Q: What does HSE06 give for the Bi3InS6 (0 1 0) surface [Cmc2_1] (terminated by 2 S, with S and 3 Bi beneath, from the bulk band edges)?
A: The valence band maximum below the vacuum level is 6.63 eV.

Task: estimate the r2SCAN+rVV10 result for the AsO2 (1 0 1) surface [Pnma] (As-terminated, with 2 O beneath, from the bulk band edges).
Answer: valence band maximum below the vacuum level 7.89 eV

Q: What does r2SCAN give for the MgP2O6 (1 1 0) surface [C2/c] (O-terminated, with P beneath, from the bulk band edges)?
A: The valence band maximum below the vacuum level is 10.60 eV.

Q: What does r2SCAN give for the Sr3(BO3)2 (01-12) surface [R-3c] (O-terminated, with Sr beneath, from the bulk band edges)?
A: The valence band maximum below the vacuum level is 5.25 eV.